Computed values

Q: What does DFT-PBE give for Ba2CuO2Cl (R-3m)?
A: The formation energy per atom is -2.2 eV atom⁻¹.

Task: estimate the r2SCAN+rVV10 result for PbCu2Sc2O5 (C2/m).
Answer: formation energy per atom -2.3 eV atom⁻¹